DFT results

Formula  Case  Method  Remark  log10 k_fwd (k_fwd in s⁻¹, adsorbed reactant) at 250 °C
methylated amorphous SiO2 (a model of SiOCH), with 2.8 Si-CH3 and 1.4 OH per nm², carrying the product of O-H* + Ru(cymene)(chd) → O-Ru(cymene)(chd·H)*  reaction Ru(cymene)(chd·H)* + H2 → Ru(chd·H)(H2)* + cymene (with further changes of bonds), 1.45 nm² cell, gas at 10 Pa  transition-state theory on rev-vdW-DF2//r²SCAN+rVV10  not checked against measurements; a lower path may exist; one patch of a glass that a learned potential made; the slab may have a lower form; with estimated vibrations  -1.6
bare Mo(110)  reaction Mo(CO)6 → Mo(CO)5* + CO* at a full inhibitor layer of C6H6 (bound by C6H6 → C6H5* + ½ H2; 2.6 per nm²), 1.54 nm² cell, gas at 10 Pa  transition-state theory on rev-vdW-DF2//r²SCAN+rVV10  not checked against measurements; from a constrained structure, not a true saddle; the inhibitors move aside, over an unknown barrier; the rate leaves out the wait in a deeper state, so may be far too fast; the top may be a constrained point on the way into the layer; with estimated vibrations  3.3
a-Si3N4 surface bearing 4.3 NH2 groups and 4.3 NH groups per nm²  reaction [C5H7O2]* + Ru(EtCp)2 → EtCp* + [C5H7O2]Ru(EtCp) (Ru(EtCp)2 = bis(ethylcyclopentadienyl)ruthenium) at a full inhibitor layer of acetylacetone (enol) (bound by Hacac + NH2* → C5H7O2* + NH3; 3.4 per nm²), 1.16 nm² cell, gas at 10 Pa  transition-state theory on optB88-vdW//r²SCAN+rVV10  not checked against measurements; from a constrained structure, not a true saddle; its edge-sharing tetrahedra may be unusually reactive; one patch of a glass that a learned potential made; the slab has a lower form; with estimated vibrations  -59.0
amorphous Al2O3 with 7.2×10¹⁴ OH/cm²  reaction W(CO)6 → W(CO)5* + CO at a full inhibitor layer of aniline (bound by aniline + OH* → C6H6N* + H2O; 4.5 per nm²), 1.11 nm² cell, gas at 10 Pa  transition-state theory on optB88-vdW//r²SCAN+rVV10  not checked against measurements; from a constrained structure, not a true saddle; one patch of a glass that a learned potential made; the slab has a lower form; with estimated vibrations  -58.1
Si(100)-(2×1), with one H on each dimer atom  reaction Si-H* + PH3 → Si-PH2* + H2, 1.18 nm² cell, gas at 10 Pa  transition-state theory on ωB97M-V//r²SCAN+rVV10  r2SCAN+rVV10 missed its lab check on sticking probabilities; with estimated vibrations  -12.8
bare TiN(100)  reaction Et2S → C4H9S* + H* (by C-H scission, on the surface's metal atoms; Et2S = diethyl sulfide), 1.16 nm² cell, gas at 10 Pa  transition-state theory on optB88-vdW//r²SCAN+rVV10  r2SCAN+rVV10 missed its lab check on sticking probabilities; with estimated vibrations  -0.6
OH-covered wurtzite CoO(0001) (5.7 bridging OH/nm²) as a model for the native oxide on Co  reaction [C4H9S]* + HfCl4 → Cl* + [C4H9S]HfCl3 at a full inhibitor layer of butanethiol (bound by BuSH + OH* → C4H9S* + H2O; 5.7 per nm²), less one molecule per cell,, 1.40 nm² cell, gas at 10 Pa  transition-state theory on HSE06-D3(BJ)//r²SCAN+rVV10  not checked against measurements; from a constrained structure, not a true saddle; the constraint may raise the top; the products lie above the transition state; with estimated vibrations  -0.2
clean Ru(0001) surface  reaction [C5H6O2]H* + RuCp2 → [C5H6O2]Ru(C5H5)* + CpH (RuCp2 = bis(cyclopentadienyl)ruthenium) at a full inhibitor layer of acetylacetone (enol) (bound by Hacac → C5H7O2* + ½ H2; 2.5 per nm²), 1.57 nm² cell, gas at 10 Pa  transition-state theory on optB88-vdW//r²SCAN+rVV10  not checked against measurements; with estimated vibrations  -10.6
amorphous HfO2 with 6.7×10¹⁴ OH/cm²  reaction HfCl4 → HfCl3* + Cl* at a full inhibitor layer of butylphosphonic acid (bound by BuPO3H2 + OH* → PC4H10O3* + H2O; 3.3 per nm²), 1.19 nm² cell, gas at 10 Pa  transition-state theory on rev-vdW-DF2//r²SCAN+rVV10  not checked against measurements; a lower path may exist; from a constrained structure, not a true saddle; one patch of a glass that a learned potential made; the top may be a constrained point on the way into the layer; with estimated vibrations  5.0
amorphous WO3 with 4.1 OH per nm² (a model of tungsten's native oxide)  reaction HfCpCl3 → Hf(C5H5)Cl2* + Cl* (HfCpCl3 = trichloro(cyclopentadienyl)hafnium), 1.46 nm² cell, gas at 10 Pa  transition-state theory on rev-vdW-DF2//r²SCAN+rVV10  this method missed its lab check on sticking probabilities; one patch of a glass that a learned potential made; with estimated vibrations  1.5
Si0.5Ge0.5(100)-(2×1):H (1 H per dimer atom)  reaction Ge-H* + SiH2Cl2 → Ge-SiH2Cl* + HCl, 1.22 nm² cell, gas at 10 Pa  transition-state theory on optB88-vdW//r²SCAN+rVV10  r2SCAN+rVV10 missed its lab check on sticking probabilities; one random arrangement of the alloy; with estimated vibrations  -2.5
bare W(110)  reaction Si(nPr)Cl3 → SiC3H7Cl* + Cl* + Cl* (in which further bonds part too; Si(nPr)Cl3 = trichloro(propyl)silane), 1.13 nm² cell, gas at 10 Pa  transition-state theory on optB88-vdW//r²SCAN+rVV10  r2SCAN+rVV10 missed its lab check on sticking probabilities; a lower path may exist  8.2
clean Cu(111) surface  reaction Ti(NMe2)4 → Ti(NMe2)3* + NMe2* (Ti(NMe2)4 = tetrakis(dimethylamido)titanium), 0.88 nm² cell, gas at 10 Pa  transition-state theory on rev-vdW-DF2//r²SCAN+rVV10  this method missed its lab check on sticking probabilities; crowded by its periodic images  5.7
a-Si2N2O (NH2: 1.7 nm⁻², OH: 3.4 nm⁻², NH: 3.4 nm⁻²)  reaction N-H* + Si3H8 → N-SiH(SiH3)2* + H2, 1.18 nm² cell, gas at 10 Pa  transition-state theory on rev-vdW-DF2//r²SCAN+rVV10  this method missed its lab check on sticking probabilities; its edge-sharing tetrahedra may be unusually reactive; one patch of a glass that a learned potential made; the slab has a lower form; with estimated vibrations  -3.1
amorphous TiO2 with 4.1×10¹⁴ OH/cm²  reaction Hf(NMe2)4 → Hf(NMe2)3* + NMe2* (Hf(NMe2)4 = tetrakis(dimethylamido)hafnium), 1.46 nm² cell, gas at 10 Pa  transition-state theory on optB88-vdW//r²SCAN+rVV10  r2SCAN+rVV10 missed its lab check on sticking probabilities; one patch of a glass that a learned potential made; with estimated vibrations  7.3